First-principles data

the gas-phase dissociation Ta(NtBu)(OH)2⁻ → Ta(NtBu)(OH)⁻ + OH; ωB97M-V//ωB97X-D3(BJ) (remark: not checked against measurements); dissociation energy D_0 5.40 eV